r²SCAN+rVV10 gives a 2D Ga$_{2}$S$_{3}$ monolayer of the α-In$_{2}$Se$_{3}$ structure type (at -1% biaxial strain, in a form with sixfold metals and the middle anion centred (AbCaB), on the polar form's lattice) (remark: not checked against measurements) an energy relative to the polar form of 390.67 meV per 5-atom cell.
rev-vdW-DF2//r²SCAN+rVV10 predicts that NF$_{3}$ on clean Ge(100)-p(2×2) with buckled dimers (coverage 0.78 per nm², intact) (remark: the same calculation in r2SCAN+rVV10 missed its lab check; at best metastable, as a reacted form is lower in r2SCAN+rVV10) has an adsorption energy (negative if bound) of -0.17 eV.
r²SCAN-D4//ωB97X-D3(BJ) predicts that gaseous RhOF (name: fluorooxorhodium) has an electronic energy of the quintet relative to the triplet of 0.11 eV.
detailed balance with unit sticking on optB88-vdW//rev-vdW-DF2 predicts that C2H6 adsorbed on Ir(111) (remark: the same calculation in rev-vdW-DF2 missed its lab check on binding energies) has a log10 of the desorption rate constant in s⁻¹ (200 °C) of 11.0, a log10 of the desorption rate constant in s⁻¹ (300 °C) of 11.5 and a log10 of the desorption rate constant in s⁻¹ (400 °C) of 11.8.
ωB97X-D3(BJ) gives gaseous NiMe (name: methylnickel) a zero-point energy of 0.947 eV, a lowest harmonic wavenumber of 545 cm-1 and a highest harmonic wavenumber of 3138 cm-1.
HSE06 (partly with r²SCAN force constants) + T-matrix and Boltzmann transport predicts that a tantalum atom occupying an aluminum lattice site (TaAl) in zinc-blende AlAs (space group F$\bar{4}$3m, No. 216) (neutral, 2 unpaired electrons, 1e20 defects/cm³) (remark: the same calculation in r2SCAN missed its lab check; leaves out scattering by the defect's spin or reorientation) has a lattice thermal conductivity at 200 K of 40.1 W/(m K), a lattice thermal conductivity at 400 K of 25.0 W/(m K) and a lattice thermal conductivity at 600 K of 18.5 W/(m K).
r2SCAN meta-GGA gives Zr at the Cu(111)/TiN(111) coincidence interface with N-terminated TiN (most stable site, one solute atom per 0.66 nm², matched at 4:3 surface cells, rotated by 30°, TiN strained by -2.4% and -2.4%) (remark: an idealized interface, with no sites tried inside the TiN; the two sides sheared, so it depends on the coverage) a shortest Zr-N distance from the solute of 2.09 Å, a shortest Zr-Cu distance from the solute of 2.59 Å, a Bader charge of the Zr solute of 1.94 e and a Voronoi volume of the Zr solute of 11.6 Å³.
binary-encounter-Bethe (BEB) theory on Hartree-Fock orbitals with an ωB97M-V threshold gives gaseous ZrCl2(NMe2)2 (name: dichlorobis(dimethylamido)zirconium) (remark: not checked against measurements; Hartree-Fock's electronic state may differ from DFT's) a peak total electron-impact ionization cross section of 24.9 Å² and an electron energy at the peak of the ionization cross section of 76 eV.
HSE06 on r²SCAN geometries predicts that a Zn atom (bonded to 4 O; 3.92 Å from the defect) at an O vacancy holding one H (charge -1; as H on metal; the missing O was bonded to 2 In and 1 Ga; nearest metals Ga at 1.7 Å, In at 1.8 Å, In at 2.2 Å, Ga at 3.3 Å and Zn at 3.5 Å) in amorphous InGaZnO$_{4}$ generated with a cooling rate of 3 K/ps (remark: such values missed their lab check; a learned potential made the glass; it may ionize in a larger cell; metals trap two of the electrons, and in HSE06 such forms are almost never as stable as charge +1) has a quadrupole coupling C_Q of ⁶⁷Zn of -24.8 MHz.
r²SCAN-D4//ωB97X-D3(BJ) predicts that gaseous MoBr5 (name: molybdenum pentabromide) (remark: not checked against measurements; a ground state's spin is unsure) has an adiabatic ionization energy of 8.48 eV.
rev-vdW-DF2 with HSE06 band edges predicts that a lanthanum atom occupying a bismuth lattice site (LaBi) in BiSbTe$_{3}$ (space group P2/m, No. 10) (an ordered alloy, with the pure elements as reservoirs) (remark: an unsure finite-size correction; not checked against measurements) has a formation energy with Fermi level in mid gap of -2.88 eV and a most stable charge with Fermi level in mid gap of 0.00 e.
PBE0-D3(BJ)//ωB97X-D3(BJ) predicts that the gas-phase dissociative ionization e⁻ + CH2OMe → HCHO + CH3⁺ + 2 e⁻ (parent molecule: methoxymethyl radical) (remark: not checked against measurements) has a thermochemical threshold energy at 0 K of 10.50 eV.